DFT results

elementary step RhCl3(ads) + H(ads) → RhCl2(ads) + HCl(ads) on RhAl(110) (Al/Rh termination) precovered with 11.9 H atoms/nm², periodic surface cell of 1.01 square nanometres / rev-vdW-DF2 (remark: the layer rearranges into a higher form than its reference, and a lower one may exist) / d(Rh–Cl) at the transition state for the bond being cleaved: 4.06 angstrom / d_TS(Cl-H), forming bond: 1.50 angstrom / imaginary frequency of the transition state (magnitude, rigid slab): 295 1/cm / transition-state net Bader charge of the adsorbate: -1.56 e / zero-point energy contribution to the forward activation barrier: -0.08 eV
hydroxylated ZnO(10-10) (wurtzite) with 3.0 terminal OH, 3.0 bridging OH and 3.0 H2O per square nanometre, reaction O-H* + BCl3 → O-BCl2* + HCl (first ligand exchange), 1.34 nm² cell / HSE06-D3(BJ)//r2SCAN+rVV10 (remark: not checked against measurements; other bonds change too) / reactant adsorption energy (negative if bound): -1.98 eV / energy of reaction between isolated reactants and isolated products: -0.81 eV
SiI3CH3(ads) on Mo5Si3(110) with Si termination / rev-vdW-DF2 (remark: this method missed its lab check) / E_ad (negative = bound): -0.86 eV / ΔE_f [CH4(g)/SiH4(g)/HI(g)/H2(g) reference]: -2.81 eV
zircon-type HfSiO4, B_Si–V_O, charge +2, spin 1/2, about Cs symmetry, nucleus: O with 1 B at 1.34 Å and 2 Hf at 2.19 to 2.31 Å, 2.39 Å from the atom with the most spin, mean of 2 alike / DD-PBE0 on HSE06 geometries / ¹⁷O hyperfine coupling (A_xx + A_yy + A_zz)/3: -4.80 MHz / ¹⁷O dipolar hyperfine coupling T (A∥ = a_iso + 2T): -11.2 MHz / electric quadrupole interaction constant eQV_zz/h of O-17: -3.29 MHz / atomic spin population (Voronoi partitioning): 0.061 electrons
α-AlF3(11-20), ligand transfer F* + Al(CH3)3 → CH3* + AlF(CH3)2, which hands CH3 to a top Al atom (originally bonded to 5 F), 1.39 nm² cell / RPBE//r2SCAN+rVV10 (remark: r2SCAN+rVV10 missed its lab check on barriers; a higher saddle may lie on the way; a more strongly bound state lies off this path) / overall barrier including desorption (largest rise from any state to a later one): 0.71 eV
supported Mn_4 cluster on bare InP(110), lowest form found, unreacted with the surface / HSE06+D3(BJ)//r2SCAN+rVV10 (remark: the same calculation in r2SCAN+rVV10 missed its lab check; an atom lies within the surface; includes a change of depth between the clusters; rests on an intact structure that is metastable against reacting with the surface; its magnetic state differs between methods) / energy to split into supported clusters of 2 and 2 atoms: 1.56 eV
uncovered (110) surface of SnO2 in the rutile structure, ligand transfer O* + MoF6 → O-MoF5* + F*, which hands F to a top Sn atom (originally bonded to 5 O), 1.29 nm² cell / rev-vdW-DF2//r2SCAN+rVV10 (remark: not checked against measurements; a higher saddle may lie on the way; sensitive to the slab's thickness; the saddle may be that of another motion) / E(TS) − E(adsorbed state): -0.01 eV / E_TS − E_separated reactants: -1.14 eV / activation barrier in the reverse direction: 0.47 eV / overall activation barrier (maximum energy increase from any state to a subsequent one): 0.00 eV
SiO2 on Si0.5Ge0.5(001) strained to the silicon lattice, Si dangling bond (backed by two Si and one Ge, a centre of the Pb family) near the interface, 0.9 Å into the Si0.5Ge0.5 from interface 1, total charge 0, reaction: Si-H + HF → Si-F + H2 / r2SCAN+rVV10 + transition-state theory with a kT/h prefactor (remark: one path at one site in one model; not checked against measurements) / log10 of the ZPE-corrected forward rate constant in s⁻¹ at 125 °C: -4.6 / log10 of the ZPE-corrected forward rate constant in s⁻¹ at 400 °C: 2.8
bare p(2×2) buckled-dimer (100) surface of silicon modified by adding 13.5 bromine atoms per square nanometer, recoil ejection of SiBr3 from the surface, kick along the outward normal to the group SiBr3 as a whole, which has 1 Si-Si bond to the surface and whose Si lies 2.04 Å below the highest atom, 1.18 nm² cell at 0 K, one trajectory after a recoil of 2.562 eV / r2SCAN molecular dynamics / polar ejection angle θ of Si2Br5 at the moment of escape: 12 ° / E_trans,∥(Si2Br5) on clearing the surface: 0.01 eV / kinetic energy of Si2Br5 in its center-of-mass frame as it clears the surface: 0.37 eV / slab kinetic energy as Si2Br5 clears the surface: 0.19 eV / Δr_max of the slab atoms as the ejected Si2Br5 comes clear: 0.54 angstrom
CH2CC adsorbed on Hf/N-terminated HfN(100) / RPBE//rev-vdW-DF2 (remark: the same calculation in rev-vdW-DF2 missed its lab check) / formation energy relative to CH4(g) and H2(g): 4.52 eV
amorphous mixed oxide of indium, gallium and zinc in the atomic proportions 1:2:1, O atom (neighbours Ga at 1.86 Å (which has 4 O), Ga at 1.88 Å (4 O), Zn at 1.90 Å (3 O); 2.85 Å from the defect) at an O vacancy (charge +2; the missing O was bonded to 1 In, 1 Ga and 2 Zn; nearest metals Ga at 2.5 Å, In at 2.6 Å, Zn at 2.6 Å, Zn at 3.4 Å and Ga at 3.5 Å) / r2SCAN meta-GGA (remark: not checked against measurements; a learned potential made the glass; without the cell's charged background, about 0.2 eV higher per unit of positive charge; with the core hole its sign may differ) / initial-state O 1s core-level shift (CLS) from the mean O binding energy in the defect-free film: 0.81 eV / initial-state ΔBE(O 1s) vs. the same atom without the defect: 0.81 eV
surface reaction SiHCl3* → SiHCl2* + Cl* over CoSi(100) (Co/Si termination) at an iPr-amd coverage of 1.3 per nm², 1.56 nm² cell, iPr-amd: N,N'-diisopropylacetamidinate / r2SCAN+rVV10//rev-vdW-DF2 (remark: the same calculation in rev-vdW-DF2 missed its lab check on clean surfaces' barriers; the saddle is mainly another motion than the bond's breaking; the slab's lower magnetic state isn't used; it binds differently on the clean surface; the clean surface's cell may differ in width) / transition-state energy relative to that on the clean surface, both referenced to the gas phase: 0.90 eV